Simulation summary

| Formula | System | Method | Remark | W 4f7/2 core-level binding energy relative to E_F (calibrated against one experimental peak) [eV] | W 4f7/2 relative binding energy (substrate line set to zero) [eV] | Initial-state term of ΔE_B(W 4f7/2) relative to the substrate line [eV] | Final-state contribution to the W 4f7/2 core-level shift relative to the substrate peak [eV] |
|---|---|---|---|---|---|---|---|
| uncovered (110) face of tungsten | surface W atom (bonded to H and 10 W, and to C of the adsorbate; level with the adsorbate-free surface's top heavy atom; one of 2 alike) beside the adsorbed product of the step InMe3 → InMe2* + Me*, coverage 0.88 per nm² | r2SCAN ΔSCF on r2SCAN+rVV10 geometries | its lab check passed, but had no case like this; the product may have lower forms | 31.24 | -0.15 | 0.02 | -0.17 |